First-principles data

Crystal	Space group	Functional	Result
Al₄Fe₄Ga₄Sc	I4/mmm, no. 139	r2SCAN	fractional change in magnetic moment per fractional change in volume 1.89; incompressibility K 106 GPa
PoRb₈Sb₂	Immm, no. 71	r2SCAN+rVV10	E_hull 0.0 meV atom⁻¹; E_coh 2.01 eV per atom; crystallographic density Dx 3.80 g/cm^3; E_form (SOC) -0.653 eV per atom
Ag₅Au₄Mg	P-1, no. 2	r2SCAN	ρλ product along the least favorable axis 12.0 ×10⁻¹⁶ Ω m²
PbEu(OH)2Br2	Cm	r2SCAN	magnetization 0.53 T
ordered AgIn₁.₅Ga₄.₅	Immm, no. 71	r2SCAN	average partial charge on silver by Bader partitioning -0.30 e; average partial charge on indium by Bader partitioning 0.33 e; average partial charge on gallium by Bader partitioning -0.04 e
In₃Pd₁₂Sc	P4/mmm, no. 123	r2SCAN	optical absorption per unit volume of a small spherical particle in water between 400 and 700 nm 15 μm²/μm³; optical absorption per unit volume of a small spherical particle in water between 700 and 1350 nm 5.2 μm²/μm³
AlBIr₂La	Cmcm, no. 63	r2SCAN	electronic density of states N(EF) with SO coupling 0.51 per eV per atom; E_coh (SOC) 6.11 eV per atom
Au₃Ta	P-6m2, no. 187	r2SCAN	5d-projected local density of states at the Fermi level per eV per tantalum atom 0.84; 5d-projected local density of states at the Fermi level per eV per gold atom 0.087
ScHfRh2	P4/mmm	r2SCAN	bulk modulus B 161 GPa
CaMoO3	C2/c	HSE06	maximum magnitude of the atomic-sphere moment μ(Mo) 1.48 μ_B
InO₈P₂Sr	C2/m, no. 12	r2SCAN	bulk modulus B 61 GPa
AgCr₈Mn₃S₁₆	R3m, no. 160	r2SCAN	average volume per atom 18.6 Å³/atom